First-principles data

Within DFT (PBEsol), an individual Hf atom on the (111) surface of Cu (remark: the same calculation in r2SCAN+rVV10 missed its lab check on barriers) is found to have a hopping diffusion barrier in the easiest direction of 0.050 eV.